DFT results

[DFT-r2SCAN] RuSi (Pm-3m), interstitial Be: Bader charge of Be = 1.39 e, magnetic moment of Be = 0 μB, relaxation volume = 13.2 Å³, shortest Be-Si distance = 1.93 Å, shortest Be-Ru distance = 2.15 Å
[DFT-r2SCAN] zinc-blende InP (F-43m), Be on In's site next to P on In's site, charge -1, atom: Be with 4 P at 2.22 Å, part of the defect: Bader charge of Be (ground state) = 1.56 e
[DFT-r2SCAN] wurtzite BeO (P63mc), F on O's site next to F on O's site, charge -2 (remark: leaves out electrons in basins with no nucleus): Bader charge of Be (one atom 1.3 Å from the defect's centre) = 1.58 e, Bader charge of Be (one atom 1.5 Å from the defect's centre) = 1.56 e, Bader charge of Be (one atom 2.0 Å from the defect's centre) = 1.75 e, Bader charge of Be (one atom 2.4 Å from the defect's centre) = 1.72 e, Bader charge of Be (one atom 2.5 Å from the defect's centre, the lower in value of 2 sorts there) = 1.60 e, Bader charge of Be (one atom 2.5 Å from the defect's centre, the higher in value of 2 sorts there) = 1.68 e
[DFT-r2SCAN] TaB2 (P6/mmm), Be migration by the vacancy mechanism, on Ta's site, paired with a vacancy of Ta: Bader charge of Be (in the lowest state) = 1.65 e, magnetic moment of Be (in the lowest state) = 0 μB, relaxation volume (in the lowest state) = -5.5 Å³, shortest Be-B distance (in the lowest state) = 1.87 Å
[DFT-r2SCAN] CuBe (Pm-3m): Bader charge of Be (on the site beside 8 Cu and 6 Be) = 1.41 e, Bader charge of Cu (on the site beside 8 Be and 6 Cu) = -1.41 e